Computed values

[DFT-PBEsol] SnTaZr2Se8, neutral Sn on the Se site (site 7 of 8) in a sheet, 36-atom supercell (remark: doubtful): vacuum work function = 4.95 eV
[DFT-HSE06] Sn4Pd2Ir, (10-11) surface slab, roughly 11 angstroms thick, using the ordered phase's crystallographic axes, outermost tin atoms replaced by germanium: vacuum work function = 4.53 eV